First-principles data

1. orthorhombic Fe₅Mn₂₄ in Fmm2: r2SCAN bulk modulus K 72 GPa
2. monoclinic Cu₃AsSe₂S₂ in C2: r2SCAN bulk modulus K 74 GPa
3. Rb2NaCrF6 in Fm-3m: r2SCAN+U bulk modulus K 49 GPa
4. orthorhombic cesium tetrathiotungstate in Pnma: r2SCAN+rVV10 bulk modulus K 17 GPa
5. monoclinic SbAs₃Te₆ in P2₁/m: r2SCAN+rVV10 bulk modulus K 25 GPa
6. monoclinic B₈O in Cm: r2SCAN bulk modulus K 216 GPa
7. tetragonal Al₂MgGeN₄ in I4̄2m: r2SCAN bulk modulus K 189 GPa
8. orthorhombic SnRa in Cmcm: r2SCAN bulk modulus K 27 GPa